Simulation summary

Task: estimate the PBEsol+DMFT result for tetragonal CoGa2 [P4/mmm] (-1% biaxial strain in the (110) plane).
Answer: maximum dynamically screened moment of a d shell in the paramagnetic state 0.119 μB, largest equal-time local magnetic moment of any d shell 1.363 μB and quasiparticle mass enhancement 1.244

Task: estimate the PBEsol+DMFT result for half-Heusler TiIrAs [F-43m] (-1% biaxial strain in the (001) plane).
Answer: maximum dynamically screened moment of a d shell in the paramagnetic state 0.034 μB and largest equal-time local magnetic moment of any d shell 1.540 μB

Q: What does PBEsol+DMFT give for orthorhombic TiFe2Co2Au [Imm2] (+2% biaxial strain in the (001) plane, other dimensions held)?
A: The maximum dynamically screened moment of a d shell in the paramagnetic state is 1.995 μB and the largest equal-time local magnetic moment of any d shell is 2.450 μB.

Q: What does PBEsol+DMFT give for rhombohedral FeRu2In [R-3m]?
A: The maximum dynamically screened moment of a d shell in the paramagnetic state is 2.683 μB and the largest equal-time local magnetic moment of any d shell is 2.889 μB.

Task: estimate the PBEsol+DMFT result for C40 CrSi2 [P6222] (-1% biaxial strain in the (0001) plane).
Answer: maximum dynamically screened moment of a d shell in the paramagnetic state 0.089 μB and largest equal-time local magnetic moment of any d shell 1.801 μB

Q: What does PBEsol+DMFT give for B2 ruthenium monoaluminide?
A: The maximum dynamically screened moment of a d shell in the paramagnetic state is 0.133 μB, the largest equal-time local magnetic moment of any d shell is 1.410 μB and the quasiparticle mass enhancement is 1.205.

Q: What does PBEsol+DMFT give for orthorhombic BaRhGe3 [Fmm2]?
A: The maximum dynamically screened moment of a d shell in the paramagnetic state is 0.019 μB, the largest equal-time local magnetic moment of any d shell is 1.140 μB and the quasiparticle mass enhancement is 1.032.

Task: estimate the PBEsol+DMFT result for tetragonal AlTiPt6 [P4/mmm].
Answer: maximum dynamically screened moment of a d shell in the paramagnetic state 0.000 μB, largest equal-time local magnetic moment of any d shell 1.549 μB and quasiparticle mass enhancement 1.007

Task: estimate the PBEsol+DMFT result for cubic AuPd2 [Fm-3m].
Answer: maximum dynamically screened moment of a d shell in the paramagnetic state 0.110 μB, largest equal-time local magnetic moment of any d shell 0.692 μB and quasiparticle mass enhancement 1.170

Task: estimate the PBEsol+DMFT result for monoclinic Sc2TiC2 [C2/c].
Answer: maximum dynamically screened moment of a d shell in the paramagnetic state 0.083 μB, largest equal-time local magnetic moment of any d shell 1.508 μB and quasiparticle mass enhancement 1.028

Q: What does PBEsol+DMFT give for trigonal VHf2S3Se3 [P3m1]?
A: The maximum dynamically screened moment of a d shell in the paramagnetic state is 1.000 μB, the largest equal-time local magnetic moment of any d shell is 2.001 μB and the quasiparticle mass enhancement is 1.971.

Q: What does PBEsol+DMFT give for orthorhombic LaRhPt [Imma]?
A: The maximum dynamically screened moment of a d shell in the paramagnetic state is 0.067 μB, the largest equal-time local magnetic moment of any d shell is 1.231 μB and the quasiparticle mass enhancement is 1.067.

Task: estimate the PBEsol+DMFT result for tetragonal ordered TaNbGe0.5Si0.5 [P4mm].
Answer: maximum dynamically screened moment of a d shell in the paramagnetic state 0.032 μB, largest equal-time local magnetic moment of any d shell 1.702 μB and quasiparticle mass enhancement 1.033

Q: What does PBEsol+DMFT give for Ti2Se [P63/mmc] (on the lattice of Zr2Se)?
A: The maximum dynamically screened moment of a d shell in the paramagnetic state is 0.217 μB, the largest equal-time local magnetic moment of any d shell is 1.678 μB and the quasiparticle mass enhancement is 1.334.

Task: estimate the PBEsol+DMFT result for rhombohedral TiFeCo3Au [R3m].
Answer: maximum dynamically screened moment of a d shell in the paramagnetic state 2.029 μB and largest equal-time local magnetic moment of any d shell 2.450 μB

Task: estimate the PBEsol+DMFT result for niobium gallium carbide MAX phase (-0.75% biaxial strain in the (0001) plane).
Answer: maximum dynamically screened moment of a d shell in the paramagnetic state 0.054 μB, largest equal-time local magnetic moment of any d shell 1.693 μB and quasiparticle mass enhancement 1.084